Within r2SCAN, Ca4ClF7 in Pm is found to have an average distance d_avg from F to the 3 nearest atoms of 2.324 angstrom and an average distance d_avg from Cl to the 3 nearest atoms of 2.771 angstrom.